DFT results

PBE predicts that the point defect V_O^× (site 3 of 4) in monoclinic CsLiH4SO5 (space group Cm, #8) (24-atom supercell, elemental reference states) has a defect formation energy of 3.51 eV. r²SCAN gives the point defect V_Fe^× in tetragonal Fe2B (space group I4/mcm, #140) (in the boron-rich limit, using a cell of 24 atoms) (remark: doubtful: it includes the strain energy of another functional's geometry) a defect formation energy of 1.43 eV. SevenNet-0 (machine-learned potential) predicts that the point defect V_O^× in rock salt MgO (in the oxygen-rich limit, using a cell of 32 atoms) has a defect formation energy of 7.19 eV. PBE gives the point defect V_C^× in cubic Si4GeC3 (space group P-43m, #215) (32-atom supercell, elemental reference states) (remark: doubtful: it includes the strain energy of another functional's geometry) a defect formation energy of -0.99 eV. PET-OMat-S (machine-learned potential) gives the point defect Li_Sc^× in cubic LiCoSc2 (space group Fm-3m, #225) (32-atom supercell, elemental reference states) a defect formation energy of 0.96 eV. PBE predicts that the point defect V_Te^× (site 4 of 6) in a sheet of ScBiSb2Te6 (20-atom supercell, elemental reference states) (remark: doubtful: it includes the strain energy of another functional's geometry) has a defect formation energy of 1.73 eV. PET-OMAD-S (machine-learned potential) gives the point defect Se_S^× in hexagonal MoNbS2Se2 (space group P-6m2, #187) (24-atom supercell, elemental reference states) (remark: doubtful: it includes the strain energy of another functional's geometry) a defect formation energy of 0.28 eV. PBE gives the point defect V_Mg^× (next to 1 Al, 1 Bi and 10 Mg) in hexagonal Mg14AlBi (space group P-6m2, #187) (32-atom supercell, elemental reference states) (remark: doubtful) a defect formation energy of 0.67 eV. PBE gives the point defect V_O^× in cubic SrTiO3 (40-atom supercell, elemental reference states) a defect formation energy of 5.17 eV. r²SCAN+D3(BJ) gives the point defect V_In^× (site 4 of 4) in orthorhombic ordered InP0.25As0.75 (space group Cmm2, #35) (32-atom supercell, elemental reference states) (remark: doubtful: it includes the strain energy of another functional's geometry) a defect formation energy of 4.59 eV. PBEsol predicts that the point defect Cu_i^× in rhombohedral CaCN2 (space group R-3m, #166) (32-atom supercell, elemental reference states) (remark: doubtful: the cell isn't fully relaxed) has a defect formation energy of 3.55 eV. r²SCAN predicts that a neutral N vacancy (site 6 of 6) in GaAlN2 (space group P3m1) (48-atom cell, from the pure elements) has a defect formation energy of 4.39 eV. PBE+D3 gives the point defect V_Ba^× in hexagonal Ba2Ag2CS (space group P-6m2, #187) (24-atom supercell, elemental reference states) (remark: doubtful: it includes the strain energy of another functional's geometry) a defect formation energy of 1.57 eV. SevenNet-0 (machine-learned potential) predicts that the point defect Fe_Zr^× in C16 Zr2Fe (in the iron-rich limit, using a cell of 24 atoms) has a defect formation energy of 0.66 eV. SevenNet-0 (machine-learned potential) predicts that a neutral Ta vacancy (site 1 of 2) in Ta2WMoC4 (space group Amm2) (24-atom cell, from the pure elements) has a defect formation energy of 3.92 eV. PET-MAD-S 1.6 (machine-learned potential) gives the point defect V_W^× in trigonal WNbS3Te (space group P3m1, #156) (24-atom supercell, elemental reference states) (remark: doubtful: it includes the strain energy of another functional's geometry) a defect formation energy of 5.35 eV. PBEsol gives the point defect V_Al^× (site 1 of 3) in trigonal Al6P5N (space group P31m, #157) (36-atom supercell, elemental reference states) (remark: doubtful: it includes the strain energy of another functional's geometry) a defect formation energy of 4.58 eV. r²SCAN predicts that the point defect V_Sc^× (site 1 of 2) in rhombohedral GaSc3O6 (space group R-3, #148) (40-atom supercell, elemental reference states) has a defect formation energy of 15.04 eV. SCAN gives the point defect V_Mo^× in rhombohedral NbMoAl10 (space group R-3, #148) (48-atom supercell, elemental reference states) (remark: doubtful: it includes the strain energy of another functional's geometry) a defect formation energy of 3.10 eV. PBEsol gives the point defect La_Al^× in rhombohedral LaAlO3 (40-atom supercell, elemental reference states) (remark: doubtful) a defect formation energy of 5.36 eV. MACE-MPA-0 (machine-learned potential) predicts that a neutral Cu interstitial in rock-salt SnTe (space group Fm-3m) (32-atom cell, Sn-rich) has a defect formation energy of 0.70 eV. r²SCAN gives the point defect V_O^× in cubic perovskite CaTiO3 (40-atom supercell, elemental reference states) (remark: doubtful) a defect formation energy of 5.71 eV. PBE gives a neutral O interstitial in α-cristobalite SiO2 (space group P41212) (24-atom cell, O-rich) a defect formation energy of 1.88 eV. r²SCAN predicts that the point defect V_O^× (site 1 of 2) in paramelaconite (Cu4O3) (in the copper-rich limit, using a cell of 28 atoms) (remark: doubtful: it includes the strain energy of another functional's geometry) has a defect formation energy of 1.43 eV.